First-principles data

Calculations on KBiO2(0 1 0) surface (C2/c) (K-terminated, with Bi beneath, from the bulk band edges) with r2SCAN meta-GGA yield a conduction band minimum below the vacuum level of 1.79 eV.

With HSE06 hybrid DFT, we obtain for Ag2BeSnSe4(1 0 2) surface (I-4) (Se-terminated, with Ag2BeSnSe2 beneath, from the bulk band edges) a conduction band minimum below the vacuum level of 4.65 eV.

With r2SCAN meta-GGA, we obtain for monoclinic double perovskite Sr2CaMoO6(0 1 0) surface (O-terminated, with O and Sr beneath, from the bulk band edges) a conduction band minimum below the vacuum level of 3.78 eV.

With r2SCAN meta-GGA, we obtain for AgPtTeO6(0 0 1) surface (C2/c) (Ag-terminated, with 3 O beneath, from the bulk band edges) a conduction band minimum below the vacuum level of 4.89 eV.

With HSE06 hybrid DFT, we obtain for wurtzite aluminium nitride(10-10) surface (AlN-terminated, with AlN beneath, from the bulk band edges) a conduction band minimum below the vacuum level of 1.07 eV. Experimentally, AlN (wurtzite, P63mc) has an electron affinity of 1.9 eV (298 K).

Calculations on vanadium fluorophosphate(0 1 1) surface (P-1) (O-terminated, with F and PO beneath, from the bulk band edges) with r2SCAN+U yield a conduction band minimum below the vacuum level of 6.34 eV.

Calculations on KBiSe2(0001) surface (R-3m) (terminated by a half-occupied layer of K, with Se beneath, from the bulk band edges) with HSE06 hybrid DFT yield a conduction band minimum below the vacuum level of 0.69 eV.

With HSE06 hybrid DFT, we obtain for Mg5CrS6(1 1 1) surface (C2/m) (Mg2S2-terminated, with MgCrS2 beneath, from the bulk band edges) a conduction band minimum below the vacuum level of 2.45 eV.

Calculations on Y2MgVO6(0 0 1) surface (P2_1/c) (Y2O2-terminated, with 2 O beneath, from the bulk band edges) with r2SCAN+U yield a conduction band minimum below the vacuum level of 2.07 eV.

With HSE06 hybrid DFT, we obtain for the (0001) surface of PbSb2O6-type CaSb2O6 (P-31m) (ending in half a plane of Ca over 3 O, from the bulk band edges) a conduction band minimum below the vacuum level of 1.95 eV.

Calculations on thallous chloroplatinate(3 3 1) surface (Fm-3m) (terminated by 2 Cl (out of TlCl3), with TlCl (out of TlCl3) and Pt beneath, from the bulk band edges) with r2SCAN+rVV10 yield a conduction band minimum below the vacuum level of 5.58 eV.

With r2SCAN meta-GGA, we obtain for dipotassium chromate(1 0 0) surface (Pnma) (KO-terminated, with K beneath, from the bulk band edges) a conduction band minimum below the vacuum level of 2.58 eV.

With r2SCAN+U, we obtain for Ca2MnHfO6(0 0 1) surface (P2_1/c) (Ca2O2-terminated, with 2 O beneath, from the bulk band edges) a conduction band minimum below the vacuum level of 2.12 eV.

With HSE06 hybrid DFT, we obtain for calcium hexaluminate(10-12) surface (P6_3/mmc) (terminated by a half-occupied layer of Al, with AlO beneath, from the bulk band edges) a conduction band minimum below the vacuum level of 0.69 eV.

Calculations on Zn2Ge3O8(1 1 1) surface (C2/m) (O-terminated, with GeO beneath, from the bulk band edges) with r2SCAN meta-GGA yield a conduction band minimum below the vacuum level of 4.53 eV.

With HSE06 hybrid DFT, we obtain for the (110) surface of K2PdCl4 (P4/mmm) (ending in half a plane of K over Cl, from the bulk band edges) a conduction band minimum below the vacuum level of 2.69 eV.

With r2SCAN+rVV10, we obtain for the (010) surface of AgCd2GaSe2S2 (Cm) (ending in AgCd2GaSe2S2 over AgCd2GaSe2S2, from the bulk band edges) a conduction band minimum below the vacuum level of 5.17 eV.

Calculations on Ba4Ti3O10(1 1 0) surface (Fmm2) (terminated by a half-occupied layer of O, with a half-occupied layer of O, BaO, Ti, a half-occupied layer of O and BaO beneath, from the bulk band edges) with r2SCAN meta-GGA yield a conduction band minimum below the vacuum level of 2.90 eV.

Calculations on MnNbF6(1 0 1) surface (P-1) (F-terminated, with 2 F beneath, from the bulk band edges) with r2SCAN+U yield a conduction band minimum below the vacuum level of 4.37 eV.

With HSE06 hybrid DFT, we obtain for MgInBr3(1 0 1) surface (Pnma) (Br-terminated, with In beneath, from the bulk band edges) a conduction band minimum below the vacuum level of 3.89 eV.

Calculations on the (10-10) surface of Na14Mn2O9 (P-3) (ending in Na2O over Na2O and Na2O, from the bulk band edges) with HSE06 hybrid DFT yield a conduction band minimum below the vacuum level of 0.94 eV.

Calculations on TaVO5(0 1 1) surface (Pnma) (O-terminated, with a half-occupied layer of O and V beneath, from the bulk band edges) with r2SCAN meta-GGA yield a conduction band minimum below the vacuum level of 6.83 eV.

With HSE06 hybrid DFT, we obtain for Sr3(BO3)As(0001) surface (P6_3/mmc) (terminated by a half-occupied layer of As, with Sr beneath, from the bulk band edges) a conduction band minimum below the vacuum level of 3.10 eV.

With HSE06 hybrid DFT, we obtain for strontium hafnium oxide(0 1 0) surface (Cmcm) (O-terminated, with Hf2O2 beneath, from the bulk band edges) a conduction band minimum below the vacuum level of 0.95 eV.

Calculations on orthorhombic Y2TiO5(2 1 0) surface (Pnma) (terminated by 4 O, with O beneath, from the bulk band edges) with HSE06 hybrid DFT yield a conduction band minimum below the vacuum level of 2.12 eV.

Calculations on Ba7Ca2Mn3Cr2O20(0 0 1) surface (C2/m) (O-terminated, with a half-occupied layer of Ba and Cr beneath, from the bulk band edges) with HSE06 hybrid DFT yield a conduction band minimum below the vacuum level of 2.77 eV.

With HSE06 hybrid DFT, we obtain for Gd2ZnO4(0 0 1) surface (C2/m) (O-terminated, with Gd beneath, from the bulk band edges) a conduction band minimum below the vacuum level of 2.26 eV.

Calculations on the (112) surface of Hf3SiO8 (I-42m) (ending in O over O and 2 O, from the bulk band edges) with HSE06 hybrid DFT yield a conduction band minimum below the vacuum level of 1.85 eV.

With HSE06 hybrid DFT, we obtain for Mg4NiO5(3 1 -2) surface (C2/m) (Mg4NiO5-terminated, with Mg4NiO5 beneath, from the bulk band edges) a conduction band minimum below the vacuum level of 0.29 eV.

With HSE06 hybrid DFT, we obtain for MoSb2O6(1 0 0) surface (P-1) (Sb-terminated, with O and O beneath, from the bulk band edges) a conduction band minimum below the vacuum level of 3.35 eV.

Calculations on olivine-type Ca2SiSe4(1 1 0) surface (Se-terminated, with Se beneath, from the bulk band edges) with r2SCAN+rVV10 yield a conduction band minimum below the vacuum level of 3.68 eV.

With r2SCAN+rVV10, we obtain for BaAuSbTe3(1 1 -1) surface (P2_1/m) (Te-terminated, with Ba beneath, from the bulk band edges) a conduction band minimum below the vacuum level of 3.52 eV.